When a v(Ir)⁰ center (8-fold site) in tetragonal Sc₄Ir₃Ag (space group P4/mmm) (supercell of 32 atoms) is calculated with LDA, the density of states within about 0.4 eV of the Fermi energy is 0.625 states/eV per atom.
When the (010) surface plane of orthorhombic Sr₂Zn₃O₅ (space group Immm) (8.4-Å-thick slab) is calculated with HSE06, the computed energy gap is 2.88 eV.